grain-boundary Mn in bcc Mo, S3 (111)[1$\bar{1}$0] symmetric tilt boundary (substitutional at the most open Mo site, one solute per 0.69 nm²) was studied in r²SCAN (remark: this method missed its lab check), where its segregation energy ΔE$_{seg}$ from a bulk Mo substitutional site (negative if bound) equals -0.35 eV.